| crystal | space group | system | method | result | experimental value |
|---|---|---|---|---|---|
| Ga2TeSe | R3m | - | PBE+D3(BJ) | cell volume per atom 27.2 Å³/atom | - |
| MnBi2S4 | - | sheet, +1% biaxial strain in its plane | DFT (PBEsol) | highest spin moment of any atom 4.267 μ_B; strain energy per atom 1.303 meV/atom; average in-plane stress σ2D (+ tensile, − compressive) 1.288 N/m | - |
| V2InLiO7 | C2 | - | r2SCAN meta-GGA | computed Eg sampled on the k-grid (possibly larger than the full-zone gap, set to 0 when less than 0.1 eV) 3.01 eV | - |
| Zn2SeTe | P-4m2 | (100) biaxial strain, ε = +1% | RPBE | computed band gap Eg 0.81 eV | unstrained ZnSe0.5Te0.5 (alloy, F-43m): band gap = 2.3 eV |